Calculated properties

Formula  Space group  System  Method  Remark  Result  measured
rhombohedral Cd2AsI  No. 160  neutral antisite As on the I sublattice (As_I), calculated in a cell of 28 atoms  PBEsol  -  calculated E_LUMO − E_HOMO 0.000 eV  -
(001) cubic ReSTe surface  No. 216  thickness t = 15.3 Å  PBE+rVV10L  doubtful: it includes the strain energy of another functional's geometry  E_surf 0.72 J/m2  -
tetragonal Ga2PN  No. 115  -  r²SCAN  doubtful: it includes the strain energy of another functional's geometry  ΔH_mix relative to GaP (F-43m) and GaN (F-43m) 252.9 meV per atom  -
(110) zinc-blende iron mononitride surface  No. 216  thickness t = 8.9 Å  RPBE  doubtful  density of states within about 0.2 eV of the Fermi energy 0.624 states/eV per atom  -
monoclinic zirconium(IV) oxide  -  neutral Zr vacancy (V_Zr), 24-atom supercell, Zr-rich conditions  SevenNet-l3i5+D3(BJ) (machine-learned potential)  -  formation energy 16.19 eV  -
WS3  P4/ncc  sheet, 1 layer  PBE+rVV10L  -  CBM depth below vacuum 4.68 eV  -
rhombohedral LiGaTe2 (lithium gallium ditelluride)  No. 160  -  PBEsol  doubtful  density of states within about 0.2 eV of the Fermi energy 0.051 states/eV per atom  -
monoclinic In2Al3P2As3  No. 8  neutral antisite Al on the As sublattice (Al_As) (next to 3 Al and 1 In), pure-element reservoirs, 30-atom supercell  PET-OMat-S (machine-learned potential)  -  formation energy 3.09 eV  -
corundum-type In2O3  R-3c  -  PBEsol  -  cell length a 5.518 angstrom; cell parameter along the c axis 14.55 angstrom; volumetric mass density 7.209 g/cc; nearest-neighbor distance averaged over all atoms 2.133 angstrom; minimum interatomic distance 2.133 angstrom  a = 5.49, c = 14.52 Å (corundum type), density 7.3115 g/cm³ (α, corundum)
Zn2AsBr  R3m  -  LDA  -  cell length a 4.045 angstrom; cell parameter along the c axis 19.82 angstrom; volumetric mass density 5.066 g/cc; nearest-neighbor distance averaged over all atoms 2.394 angstrom; minimum interatomic distance 2.309 angstrom  -
(010) orthorhombic SrCuFeO3 surface  No. 38  thickness t = 7.9 Å  rigid-ion Morse (force field)  -  E_surf 1.39 J/m2  -
(11-20) trigonal Li2F surface  No. 164  thickness t = 4.3 Å  PBEsol  -  E_vac − EF 1.95 eV  -